Within MS0, Co6Mg3AlSi2 in Immm is found to have a density of states N(E) averaged over approximately E_F ± 0.4 eV of 0.206 states/eV per atom and an enthalpy of mixing ΔH_mix from the Fm-3m end members Co2MgSi and Co2MgAl of -26.16 meV per atom. Within BEEF-vdW, PtNb in P4/mmm is found to have a density of states N(E) averaged over approximately E_F ± 0.4 eV of 0.657 states/eV per atom. Hf substituting for Zr (3-fold site) in Zr3C2Sn MAX phase (substitution level 1/18) was studied in HSE06, where its density of states N(E) averaged over approximately E_F ± 0.4 eV equals 0.222 states/eV per atom. Ta substituting for Zr (14-fold site) in Zr4In2N in I41/amd (1 in 16) was studied in HSE06, where its density of states N(E) averaged over approximately E_F ± 0.4 eV equals 0.419 states/eV per atom.